DFT results

Within HSE06 hybrid DFT, the Cr_Ti defect in tetragonal SrTiO3 (space group I4/mcm, #140) (charge +1, spin 1/2, about C1 symmetry, nucleus: Cr with 6 O at 1.75 to 2.11 Å, part of the defect and with the most spin) (remark: not checked against measurements; some of the distortion may be the host's own) is found to have a CQ(⁵³Cr) of -3.33 MHz and an EFG asymmetry parameter η of 0.31. The Cr_Ga defect in zinc-blende GaAs (charge 0, spin 3/2, about C3v symmetry, nucleus: Cr with 4 As at 2.46 to 2.47 Å, part of the defect and with the most spin) was studied in HSE06 hybrid DFT (remark: not checked against measurements), where its CQ(⁵³Cr) equals 28.9 MHz and its EFG asymmetry parameter η equals 0.00. Cr on Al's site in α-Al2O3 (space group R-3c) (charge -1, spin 2, about C1 symmetry, nucleus: Cr with 6 O at 1.97 to 2.20 Å, part of the defect and with the most spin) was studied in r2SCAN on HSE06 geometries (remark: not checked against measurements), where its CQ(⁵³Cr) equals -37.9 MHz.